Simulation summary

initially clean Cu(100) after adsorption of 1.0 I atoms per nm², reaction 1/2 I2(g) → I(surface), 1.01 nm² surface cell by RPBE//r2SCAN+rVV10 (remark: r2SCAN+rVV10 missed its lab check) -> average ΔE of reaction over the coverage range from zero to the present coverage -1.38 eV
TiN(100) surface carrying 5.6 adsorbed oxygen atoms per nm², with no adsorbates beforehand, reaction 1/2 O2(g) → O(surface), 0.71 nm² surface cell by r2SCAN+rVV10 (remark: not checked against measurements; a rebuilt layer, which a real surface needn't reach) -> average ΔE of reaction over the coverage range from zero to the present coverage -3.48 eV, ΔE_r averaged over the coverage interval starting at 2.8 nm⁻² and ending at this coverage -3.83 eV
initially clean Al(110) after adsorption of 4.4 Cl atoms per nm², reaction HCl(g) → Cl(surface) + 1/2 H2(g), 0.90 nm² surface cell by RPBE//r2SCAN+rVV10 (remark: r2SCAN+rVV10 missed its lab check) -> average ΔE of reaction over the coverage range from zero to the present coverage -1.15 eV
RuAl(110) surface carrying 23.9 adsorbed oxygen atoms per nm², with no adsorbates beforehand, reaction 1/2 O2(g) → O(surface), 1.00 nm² surface cell by RPBE//r2SCAN+rVV10 (remark: r2SCAN+rVV10 missed its lab check; a rebuilt layer, which a real surface needn't reach; r2SCAN+rVV10's magnetism here may be an artefact) -> average ΔE of reaction over the coverage range from zero to the present coverage -3.16 eV, ΔE_r averaged over the coverage interval starting at 16.0 nm⁻² and ending at this coverage -2.94 eV
rearranged F-containing amorphous SiO₂ after replacement of 4.1 O/nm² with 2 F each, reaction O(surface) + 2 HF(g) → 2 F(surface) + H2O(g), 1.45 nm² surface cell by r2SCAN+rVV10 (remark: not checked against measurements; a rebuilt layer, which a real surface needn't reach; one patch of a glass that a learned potential made) -> average ΔE of reaction over the coverage range from zero to the present coverage -1.01 eV, ΔE_r averaged over the coverage interval starting at 2.8 nm⁻² and ending at this coverage -0.82 eV
hydroxylated wurtzite ZnO(0001), with 5.6 bridging OH per nm², after adsorbing 3.7 HCl per nm², reaction HCl(g) → HCl(surface, split or whole), 1.08 nm² cell by (RPA+rSE)@PBEsol//r2SCAN+rVV10 (remark: not checked against measurements; a rebuilt layer, which a real surface needn't reach; the polar slab has an unscreened field) -> average ΔE of reaction over the coverage range from zero to the present coverage -1.95 eV
initially bare Ru(0001), after adsorbing 1.3 S per nm², reaction H2S(g) → S(surface) + H2(g), 0.76 nm² cell by rev-vdW-DF2//r2SCAN+rVV10 (remark: r2SCAN+rVV10 missed its lab check) -> average ΔE of reaction over the coverage range from zero to the present coverage -2.72 eV
AlN(10-10), with one OH on each top Al and one H on each top N, after adsorbing 8.6 HF per nm², reaction HF(g) → HF(surface, split or whole), 0.93 nm² cell by r2SCAN+rVV10 (remark: not checked against measurements; a rebuilt layer, which a real surface needn't reach; the starting surface has a lower form) -> average ΔE of reaction over the coverage range from zero to the present coverage -2.08 eV, ΔE_r averaged over the coverage interval starting at 6.5 nm⁻² and ending at this coverage -1.84 eV